First-principles data

tetragonal ErGdO8V2 (I-4m2), [110], [001] shear strain component = +3.6%; r2SCAN (remark: doubtful: it includes the strain energy of another functional's geometry); strain energy -100.1 meV per atom
Sn2Ge2STe3 (Cm), -1% biaxial strain in the (010) plane; PET-MAD-S 1.6 (machine-learned potential); strain energy 1.108 meV per atom; average in-plane normal stress (+ tensile, − compressive) -0.633 GPa
t-Se, +2% strain along the [11-20] axis, no transverse cell relaxation; MACE-MPA-0+D3(BJ) (machine-learned potential); strain energy 0.885 meV per atom; uniaxial normal stress (compression negative) 0.481 GPa
hexagonal Ga3N8V3 (P-6), uniaxial strain ε = -0.8% along [11-20]; revPBE (remark: doubtful: it includes the strain energy of another functional's geometry); strain energy 1.561 meV per atom
alpha-quartz O2Si (P3121), +2% isotropic strain within the (0001) plane; rev-vdW-DF2; strain energy 3.123 meV per atom; average in-plane normal stress (+ tensile, − compressive) 2.128 GPa
tetragonal AlGaIn2Sb4 (P-4m2), -1.2% isotropic strain within the (001) plane; PBEsol; strain energy 2.036 meV per atom; average in-plane normal stress (+ tensile, − compressive) -0.859 GPa
R8 Si (R-3), under biaxial strain of +2% in the (0001) plane, other dimensions fixed; PET-MAD-S 1.6 (machine-learned potential); strain energy 9.414 meV per atom; average in-plane normal stress (+ tensile, − compressive) 4.015 GPa
orthorhombic NbW2 (Fmmm), +2.4% isotropic strain within the (001) plane; MACE-MPA-0 (machine-learned potential); strain energy 24.84 meV per atom; average in-plane normal stress (+ tensile, − compressive) 9.280 GPa